Simulation summary

zero-bias MIM junction of FE Hf0.5Zr0.5O2(001) (Pca2_1) with Mo(110) on both sides, 8 cation planes thick, ordered alloy, bcc Mo strained to fit the film, abrupt single-domain model, polarization counted from cubic fluorite, with Nb in place of the metal of the electrode's first plane at its top interface, polarized toward the top interface by RPBE on r²SCAN+rVV10 geometries (remark: not checked against measurements) => shift of the top interface's electron barrier from the unmodified interface's -0.27 eV